Computed values

## fluorinated (-111) surface of monoclinic HfO2 with 18.3 F atoms per nm², surface Hf atom (bonded to 3 O and 4 F, and to C of the adsorbate; 2.2 Å below the adsorbate-free surface's top heavy atom) beside intact adsorbed InMe3, surface concentration Γ = 0.76 nm⁻²
PBEsol ΔSCF on r²SCAN+rVV10 geometries results
remark: its lab check passed, but had no case like this; the surface is metastable, as it has a lower form; partly dissociated, with a bond stretched by over 18%; its calibration, in a metal, may not carry over; at best metastable, as a reacted form is lower; a bond of the surface opens; less sure for a transition metal in a compound
Hf 4f7/2 core ionization energy (relative to the vacuum level of the surface with no adsorbate, calibrated using one experimental peak): 23.79 eV

## β-Si3N4(0001) termination carrying 6.0 NH2 + 6.0 NH per nm², Hf atom (in a molecule with no bond to the surface; bonded to O and 11 C) of intact adsorbed Hf(MeCp)2Me(OMe), surface concentration Γ = 0.67 nm⁻²
HSE06 ΔSCF on r²SCAN+rVV10 geometries results
remark: its lab check passed, but had no case like this; its calibration, in a metal, may not carry over; less sure for a transition metal in a compound
Hf 4f7/2 core ionization energy (relative to the vacuum level of the surface with no adsorbate, calibrated using one experimental peak): 19.72 eV

## a-SiO2 (4.1 OH/nm²), Hf atom (in C12H28HfO4; bonded to 4 O, and to O of the surface) of reacted Hf(OiPr)4 (split into C9H21HfO3 (on O) and C3H7O (on Si)), surface concentration Γ = 0.34 nm⁻²
HSE06 ΔSCF on r²SCAN+rVV10 geometries results
remark: its lab check passed, but had no case like this; one small patch, and a learned potential made the glass; the surface is metastable, as it has a lower form; its calibration, in a metal, may not carry over; other products may be lower; less sure for a transition metal in a compound
Hf 4f7/2 core ionization energy (relative to the vacuum level of the surface with no adsorbate, calibrated using one experimental peak): 21.31 eV

## adsorbate-free Ru (0001) facet, Hf atom (bonded to H and 8 C, and to 4 Ru of the surface) of intact adsorbed HfCp2Me2, surface concentration Γ = 0.99 nm⁻²
PBEsol ΔSCF on r²SCAN+rVV10 geometries results
remark: its lab check passed, but had no case like this; partly dissociated, with a bond stretched by over 18%; its calibration, in a metal, may not carry over; less sure for a transition metal in a compound
Hf 4f7/2 BE (vs. EF, one-point calibration to experiment): 15.20 eV